At the DFT-PBE level, neutral antisite Mg on the Zn sublattice (MgZn) in Zn₄MgO₅ (I-4) (30-atom cell, from the pure elements) (remark: doubtful: it includes the strain energy of another functional's geometry) shows a defect formation energy of -2.25 eV.
According to DFT-PBEsol, a neutral O monovacancy (VO) (next to 2 Si) in TiSi₂O₆ (C222) (36-atom cell, from the pure elements) (remark: doubtful) has a defect formation energy of 5.57 eV.
According to LAK, a neutral Na interstitial (Naᵢ) in Cd₂Na₅As₃ (I4/mmm) (30-atom cell, from the pure elements) (remark: doubtful: it includes the strain energy of another functional's geometry) has a defect formation energy of 1.04 eV.
According to DFT-PBEsol, a neutral Se-on-Te antisite in Mg2SeTe (Pmn21) (32-atom cell, from the pure elements) has a defect formation energy of -0.80 eV.
According to SevenNet-l3i5 (machine-learned potential), neutral antisite Hf on the Ti sublattice (HfTi) in TiHfO₄ (P2₁/m) (24-atom cell, from the pure elements) has a defect formation energy of -1.04 eV.
At the PBE+D3(BJ) level, a neutral Ga monovacancy (VGa) (next to 1 Ga and 3 Se) in Ga₂TeSe (P-6m2) (32-atom cell, from the pure elements) shows a defect formation energy of 2.64 eV.
According to DFT-r2SCAN, a neutral Sb vacancy (site 1 of 2) in AgAlSb4O12 (P2/m) (36-atom cell, from the pure elements) (remark: doubtful: it includes the strain energy of another functional's geometry) has a defect formation energy of 9.65 eV.
According to DFT-PBE, a neutral Hf vacancy in HfZrN2 (P-6m2) (36-atom cell, from the pure elements) (remark: doubtful: it includes the strain energy of another functional's geometry) has a defect formation energy of 3.93 eV.
At the MACE-MPA-0+D3(BJ) (machine-learned potential) level, a neutral O interstitial (Oᵢ) in post-stishovite SiO₂ (under +0.8% of biaxial strain in the (100) plane, 24-atom cell, O-rich) shows a defect formation energy of 5.27 eV.
At the DFT-PBEsol level, a neutral Mg monovacancy (VMg) (6-fold site) in Mg₂SiGeO₆ (Cm) (30-atom cell, from the pure elements) (remark: doubtful: it includes the strain energy of another functional's geometry) shows a defect formation energy of 8.22 eV.
At the DFT-r2SCAN level, neutral antisite Sn on the Ge sublattice (SnGe) (site 6 of 6) in SnGe₆Si₃ (R3m) (30-atom cell, from the pure elements) shows a defect formation energy of 0.25 eV.
According to DFT (LDA), a neutral S vacancy (next to 3 Pt) in SnPtS2Se2 (P3m1) (24-atom cell, from the pure elements) (remark: doubtful: it includes the strain energy of another functional's geometry) has a defect formation energy of 2.35 eV.